adsorbate-free Mo(110), C atom (in C2H5S; bonded to 2 H, C and S) of the adsorbed product of the step EtSH → SEt* + H* (EtSH dissociates at a bond to H), coverage = 0.89/nm2 by r2SCAN on r2SCAN+rVV10 geometries (remark: the product may have lower forms) -> Bader charge of C (ground state) -0.07 e, Bader charge of C (with the core hole, counting its charge) -1.05 e, adsorbate's gain of Bader electrons with the core hole (which overstates the charge transfer) 0.72
TaFCl3 + F channel of gas-phase TaF2Cl3 dissociation by B2GP-PLYP-D3(BJ)//ωB97X-D3(BJ) (remark: not checked against measurements) -> bond dissociation energy at 0 K 5.62 eV
gas-phase dissociative electron attachment e⁻ + YCl2(NHMe) → YCl(NHMe) + Cl⁻ by PBE0-D3(BJ)//ωB97X-D3(BJ) (remark: not checked against measurements) -> thermochemical threshold energy at 0 K 1.80 eV
ion-pair production in the gas phase (e + RuClBr2 → RuBr2⁺ + Cl⁻ + e) by B2GP-PLYP-D3(BJ)//ωB97X-D3(BJ) (remark: not checked against measurements; a ground state's spin is unsure) -> thermochemical threshold energy at 0 K 8.28 eV
gaseous RhI2, name: rhodium diiodide by ωB97X-D3(BJ) (remark: a ground state's spin is unsure) -> zero-point energy 0.032 eV
Cu adatom on the Al/Cu-terminated (001) surface of C2/m CuAl, ideal bulk cut, most stable termination, unit cell with β = 125° by r2SCAN (remark: this method missed its lab check on pure metals' adatoms) -> migration barrier (along [0-10]) 0.73 eV, activation energy of diffusion, formation plus migration (along [0-10], stoichiometric crystal at 300 °C) 1.67 eV, migration barrier counted from the lowest metastable state on its path (along [0-10]) 0.52 eV, migration barrier (across [0-10]) 1.20 eV, activation energy of diffusion, formation plus migration (across [0-10], stoichiometric crystal at 300 °C) 2.14 eV, migration barrier counted from the lowest metastable state on its path (across [0-10]) 1.00 eV
S_Ru substitutional defect at the Σ9 (221)[1-10] symmetric tilt GB in RuAl (CsCl type), one impurity atom per 0.80 nm² by RPBE (remark: not checked against measurements) -> Rice-Wang change in the work of separation per solute atom (negative if embrittling) (solute at its most stable site on either fracture surface) -2.71 eV
GeH(OH)⁺ → H⁺ + Ge(OH) in the gas phase by ωB97M-V//ωB97X-D3(BJ) (remark: not checked against measurements) -> dissociation energy at 0 K 7.28 eV
thermal ALD of Ru on Ru(0001) from Ru(C6H6)(tmm), then CH3CH2OH, doses: 10 Pa for 2 s then 100 Pa for 10 s, with 5 s purges, tmm: trimethylenemethane by a mean-field microkinetic model on optB88-vdW//rev-vdW-DF2 (worse than guessing on published processes) (remark: this model missed its lab check; the model has no sink for the precursor's carbon, so any that stays limits growth; no growth of Ru, with solid C favoured; that may be false, as this functional puts deposition too far uphill) -> net Ru growth per cycle (100 °C) 0.00 atoms/nm², net Ru growth per cycle (200 °C) 0.00 atoms/nm², net Ru growth per cycle (300 °C) 0.00 atoms/nm², net Ru growth per cycle (400 °C) 0.00 atoms/nm²
hydroxylated α-Al2O3(0001), with 15.3 bridging OH per nm², band of the bend of OH bonded to two Al (the 2nd highest in wavenumber of 3 such; one mode per cell) at the reacting site before the step O-H* + MoF6 → O-MoF5* + HF, 1.4 nm² cell by PBEsol (remark: such values missed their lab check in r2SCAN+rVV10; less sure, as it couples to atoms that were held) -> harmonic wavenumber 783 cm-1
gas-phase ion-pair formation e⁻ + SnMe2I2 → SnMe2I⁺ + I⁻ + e⁻ by PBE0-D3(BJ)//ωB97X-D3(BJ) (remark: not checked against measurements) -> thermochemical threshold energy at 0 K 6.64 eV
gaseous Cu(NMe3), name: (trimethylamine)copper by ωB97M-V//ωB97X-D3(BJ) (remark: not checked against measurements) -> adiabatic electron affinity (the anion is in loosely held pieces) 0.67 eV
ZrO2, tetragonal, S.G. P42/nmc, N on 3.12% of anion sites, compensating O vacancies on 1.56% of O sites, lattice-matched to the (001) plane of the polar phase at 0% biaxial strain, in its own lowest-energy orientation, Zr32O61N2 supercell by r2SCAN+rVV10 -> effective coordination number of Zr 6.4, mean bond length of Zr 2.151 Å, effective coordination number of O 3.3, mean bond length of O 2.150 Å, effective coordination number of N 3.8, mean bond length of N 2.166 Å
gaseous Sn(O2CH)2⁻, doublet, rearranged, anion of: bis(formato)tin by ωB97X-D3(BJ) -> shortest Sn-O distance 2.189 Å
layered hexagonal (held flat) Ga0.75Sc0.25N with Lu on 16.7% of the cation sites, stress-free, one quasi-random Ga28Sc12Lu8N48 cell by HSE06 on r2SCAN+rVV10 geometries (remark: not checked against measurements) -> energy relative to the wurtzite phase 163.9 meV per formula unit
indium gallium zinc oxide (InGaZnO4) in P2/m, #10, N-H pair (N_O–H_i), Ga and Zn ordered in rows, charge 0, on the O site with 2 Ga at 1.90 Å and 2 Zn at 1.99 to 2.34 Å, atom: O with 1 Ga at 1.99 Å and 3 In at 2.19 to 2.28 Å, 2.2 Å from the defect by r2SCAN -> Bader charge of O (ground state) -1.30 e, change in the Bader charge of O (from the perfect crystal) 0.00 e
O vacancy with added NH near the a-HfO2/a-In2O3 interface, 1.0 Å from interface 1 on the amorphous HfO2 side by HSE06 (remark: one site in one model) -> net spin moment (charge state 0) 0.00 μB
W in Pm-3n, H trapped at a vacancy, the lowest of the inequivalent W sites, vacancies in equilibrium, under 1 bar of H2, if no compound forms by r2SCAN (remark: not checked against measurements) -> log10 of the solubility in H atoms per host atom (100 °C) -48.2, log10 of the solubility in H atoms per host atom (400 °C) -27.9, log10 of the solubility in H atoms per host atom (800 °C) -18.5
clean TiN(100) surface, reaction RuO4 → RuO3* + O* at a full inhibitor layer of butanal (bound by butanal → C4H7O* + ½ H2; 5.6 per nm²), 1.78 nm² supercell by r2SCAN+rVV10 (remark: not checked against measurements; other bonds change too; the inhibitors move aside, over an unknown barrier) -> reaction energy (from the separated reactants to the adsorbed products) -7.21 eV
ZrBr + Cl channel of gas-phase ZrClBr dissociation by PBE0-D3(BJ)//ωB97X-D3(BJ) (remark: not checked against measurements; a ground state's spin is unsure) -> bond dissociation energy at 0 K 5.25 eV
gaseous SiH3Cl, 10 Pa in 100 Pa N2 by unimolecular rate theory on ωB97M-V//PBE0-D3(BJ) (remark: this method missed its lab check on main-group rates) -> log10 of the total one-step unimolecular decomposition rate in s⁻¹ (100 °C) -23.8, log10 of the total one-step unimolecular decomposition rate in s⁻¹ (200 °C) -16.1, log10 of the total one-step unimolecular decomposition rate in s⁻¹ (300 °C) -11.2, log10 of the total one-step unimolecular decomposition rate in s⁻¹ (400 °C) -7.7, temperature at which the total one-step unimolecular decomposition rate reaches 0.01 s⁻¹ 690 °C
the gas-phase reaction GeMe3(SiH3) → GeMe2(SiH3) + Me by ωB97M-V//PBE0-D3(BJ) -> bond dissociation enthalpy at 298 K 322.6 kJ/mol, Gibbs energy of reaction at 298 K and 1 bar 272 kJ/mol, Gibbs energy of reaction at 500 K and 1 bar 237 kJ/mol, Gibbs energy of reaction at 700 K and 1 bar 202 kJ/mol
pristine monoclinic HfO2(-111), B atom (in B2H6; bonded to 4 H, and to Hf of the surface) of reacted B2H6 (rearranged), coverage = 0.76/nm2 by r2SCAN ΔSCF on r2SCAN+rVV10 geometries (remark: its lab check passed, but had no case like this; other products may be lower) -> core-level B 1s binding energy (from the vacuum level of the adsorbate-free surface, calibrated to one measured line) 193.59 eV
gas-phase DI process e⁻ + BH2(AsH3) → 2e⁻ + BH2⁺ + AsH3 by B2GP-PLYP-D3(BJ)//ωB97X-D3(BJ) (remark: not checked against measurements; the neutral has a lower form) -> thermochemical threshold energy at 0 K 9.23 eV
sp²-bonded amorphous BN, one N2 molecule, most stable site in a single supercell, center 2.8 Å from the nearest unperturbed host atom, shortest guest–host distance d(N–B) = 2.72 Å, static by r2SCAN+rVV10 (remark: the glass is a bond-switching model; for the intact gas, which may also react with the glass) -> Bader charge of the molecule -0.05 e, bond length in the molecule 1.113 Å, largest displacement of an atom of the glass 0.12 Å, strain energy of the glass 0.04 eV
amorphous indium gallium zinc oxide with an atomic ratio of In:Ga:Zn = 3:1:1, In atom (bonded to 5 O; 2.92 Å from the defect) at interstitial H (charge -1; as H on metal; nearest metals In at 1.9 Å, In at 2.1 Å, In at 2.9 Å, In at 3.2 Å and In at 3.7 Å) by r2SCAN (remark: such values missed their lab check, which had only other elements; a learned potential made the glass; usually not the lowest form at this charge; includes a lasting rearrangement of the glass) -> quadrupole coupling C_Q of ¹¹⁵In 158 MHz, field-gradient asymmetry η 0.83
wurtzite GaN in P63mc, vacancy of Ga next to a vacancy of N, net spin 1 μB at charge +1 and 0 μB at charge 0 by HISS (remark: from an extrapolated curve; such barriers missed their lab check, and real ones can be far lower) -> classical capture barrier from the configuration-coordinate curves (hole capture at charge 0) 0.37 eV
bare wurtzite ZnO(10-10), ordered monolayer of the phosphonic acid C18H39O3P (R-PO(OH)2 → RPO3H* + H*, R = octadecyl, H* on a surface anion), surface density 2.98 molecules per nm², 1 in each cell by rev-vdW-DF2 -> number of gauche bonds in the tails 0 per cell, mean number of bonds to the surface 2 per molecule, mean bond length from the molecule's O to the surface's Zn 1.94 Å
NH3 adsorbed on β-Si3N4(0001) carrying 6.0 Cl atoms and 6.0 NH groups per square nanometre, molecular adsorption, coverage 0.67 nm⁻² by r2SCAN+rVV10 -> deformation energy of the surface 0.01 eV, deformation energy of the adsorbate 0.00 eV, interaction energy of the deformed adsorbate and surface -0.20 eV, nonlocal dispersion term of the adsorption energy -0.09 eV, zero-point energy change on adsorption 0.04 eV, highest harmonic wavenumber of the adsorbate 3578 cm-1
dissociative electron attachment to gas-phase GeClBr3 yielding Cl⁻ and GeBr3 by ωB97M-V//ωB97X-D3(BJ) (remark: not checked against measurements) -> thermochemical threshold energy at 0 K 0.05 eV
Si on the Cu site at the (112)[1-10] symmetric tilt grain boundary in θ-CuAl2, one impurity atom per 0.83 nm² by PBEsol (remark: not checked against measurements; the fracture surfaces are metastable) -> Rice-Wang change in the work of separation per solute atom (negative if embrittling) (solute left where the cleavage finds it) -0.34 eV
gaseous Rh(NH2)2, name: diamidorhodium by ωB97M-V//ωB97X-D3(BJ) -> electronic energy of the quartet relative to the doublet 0.41 eV